According to DFT-PBEsol, the (101) Tm2CoIn8 surface (space group #123) (spin polarisation off) has a work function of 3.9 eV.

According to isotropic Eliashberg theory in r²SCAN, Sc4AsS3 (space group #166) (spin-orbit: if heavy) has a superconducting temperature by isotropic Eliashberg theory of 2.4 K.

According to strained cells' stresses (r²SCAN), BiMgO3 (space group R3) has a longitudinal modulus, as AMSET was given it of 201 GPa.

According to r²SCAN, with independent particles, Mn3Pd20P6 (space group #225) has a film's extinction coefficient k at 365 nm of 2.25 and a film's refractive index n at 365 nm of 2.20.

According to DFT (r2SCAN), Er2Cu2Pb (space group #65) has a bulk modulus of 77 GPa.

According to DFT (r2SCAN), the (631) Nb8Os surface (space group #139) has a work function of 3.8 eV.

According to DFT (r2SCAN), Li6UPd12 (space group #148) has a volume of 15 Å³/atom.

According to G0W0@r²SCAN, CaPd2Si (space group #62) has a lifetime of electrons at 2 eV by G0W0 of 7.9 fs, an inelastic mean free path of electrons at 2 eV by G0W0 of 3.0 nm, an inelastic mean free path of electrons at 5 eV by G0W0 of 0.7 nm, a lifetime of holes at 2 eV by G0W0 of 9.0 fs and an inelastic mean free path of holes at 2 eV by G0W0 of 1.3 nm.